Simulation summary

Compound & Space group & Theory & Volume [Å³/atom] \\
\hline
LaFeGeH & #129 & r²SCAN & 17 \\